Simulation summary

| Crystal | Case | Theory | Remark | Result |
|---|---|---|---|---|
| extra O atom at an interstitial site near the amorphous HfO$_2$/amorphous InGaZn$_4$O$_7$ interface | 3.1 Å into the amorphous InGaZn4O7 from interface 1, bonded to 1 Ga + 1 In + 2 Zn at charge 0, bonded to 1 Ga + 1 In + 2 Zn at charge -2 | HISS | one site in one model; the glass itself may hold the carrier; includes a wider rearrangement of the stack; the same calculation in HSE06 missed its lab check | (0/-2) charge transition level above the a-InGaZn$_4$O$_7$ VBM 2.50 eV |
| Sn replacing Zn near the interface of an amorphous Al$_2$O$_3$ layer on amorphous InGaZn$_4$O$_7$ | 0.3 Å into the amorphous InGaZn4O7 from interface 1 | r2SCAN meta-GGA | one site in one model; one charge is only metastable; the glass itself may hold the carrier; the same calculation in HSE06 missed its lab check | (+2/+1) charge transition level above the a-InGaZn$_4$O$_7$ VBM 1.85 eV; (+2/0) charge transition level above the a-InGaZn$_4$O$_7$ VBM 1.65 eV; (+1/0) charge transition level above the a-InGaZn$_4$O$_7$ VBM 1.45 eV |